crystal	space group	functional	calculated bandgap energy [eV]
Be4SeTe3	No. 215	PBE+D3(BJ)	1.89